compound  symmetry  theory  result
trigonal BaCaOsO₆  P3, No. 143  r2SCAN meta-GGA  static dielectric constant 24
orthorhombic KNa₂P  Pmmn, No. 59  HSE06 hybrid DFT  computed direct gap E_g,dir 0.864 eV